DFT results

Compound; Space group; measured; Functional; Remark; Result
Hf2NbSi2Ge; Cmmm, orthorhombic; -; HSE06; doubtful; density of states within about 0.2 eV of the Fermi energy 0.418 states/eV per atom
BaO2; I4_1/amd, tetragonal; BaO2 (tetragonal, I4/mmm): density = 5.43 g/cm³; PBEsol; -; "calculated density 3.837 g/cm^3; unit-cell edge length a 4.523 angstrom"